{"compound": "NiV2F12", "space_group": "P-1", "system": "sheet, number of layers: 2", "method": "r2SCAN", "total magnetic moment per atom [μ_B/atom]": 0.13}
{"compound": "DyNi2Ge2(100)", "space_group": "I4/mmm", "system": "4.0 Å slab", "method": "r2SCAN", "total magnetic moment per atom [μ_B/atom]": 0.96}